formula & space group & system & functional & Raman scattering efficiency of the strongest peak in the 120–400 cm⁻¹ range [10⁻⁹ per cm and steradian] & total Raman scattering efficiency in the 120–400 cm⁻¹ range (excluding LO modes) [10⁻⁹ per cm and steradian] & Raman area ratio A$_{peak}$/A$_{total}$ (strongest peak within 120–400 cm⁻¹ over full spectrum) [%] & frequency of the highest optical mode at q = 0 neglecting LO–TO splitting [cm^-1] \\
\hline
Cs$_2$GeICl$_3$ & Pnma, orthorhombic & window: 120 400 & r2SCAN+rVV10 & 1778.2 & 4154.1 & 37 & 295 \\